{"compound": "monoclinic HfO2", "space_group": "P21/c", "system": "oxygen-site sulfur, charge -1, spin 1/2, on the O site with 3 Hf at a mean 2.08 Å, about C1 symmetry, nucleus: Hf with 6 O at 2.14 to 2.26 Å and 1 S at 2.39 Å, with the most spin", "method": "hybrid DFT (HSE06)", "remark": "hardly checked against measurements for such a metal; the orbital term is left out, and may be large; the isotropic part lacks core polarization", "isotropic ¹⁷⁷Hf hyperfine coupling a [MHz]": -26.5, "axial ¹⁷⁷Hf hyperfine coupling b (A∥ = a + 2b) [MHz]": 6.30}
{"compound": "hafnon (HfSiO4)", "system": "vacant hafnium site complexed with a hydrogen interstitial, charge 0, spin 1/2, about C1 symmetry, nucleus: Hf with 8 O at 1.99 to 2.40 Å, 2.4 Å from the atom with the most spin", "method": "hybrid DFT (HSE06)", "remark": "this charge is never the stable one; the isotropic part lacks core polarization", "isotropic ¹⁷⁷Hf hyperfine coupling a [MHz]": -10.4, "axial ¹⁷⁷Hf hyperfine coupling b (A∥ = a + 2b) [MHz]": -0.44}
{"compound": "HfZrO4", "space_group": "Pc", "system": "vacant oxygen site complexed with a vacant zirconium site, polar orthorhombic phase, Hf and Zr in alternate (001) planes, charge -3, spin 1/2, on the O site with 1 Hf and 2 Zr at a mean 2.11 Å, about C1 symmetry, nucleus: Hf with 6 O at 2.02 to 2.22 Å, 3.53 Å from the atom with the most spin", "method": "r²SCAN on HSE06 geometries", "remark": "the isotropic part lacks core polarization", "isotropic ¹⁷⁷Hf hyperfine coupling a [MHz]": 199, "axial ¹⁷⁷Hf hyperfine coupling b (A∥ = a + 2b) [MHz]": 8.88}